DFT results

1. zinc-blende SiGe, pressure: 4.5 GPa: HSE06 theoretical band-gap energy 1.06 eV; vs measured: Si0.5Ge0.5 (alloy, amorphous): optical gap = 1.45 eV (film, hydrogenated a-Si,Ge:H, about 50 at.% Ge, glow discharge, Tauc plot)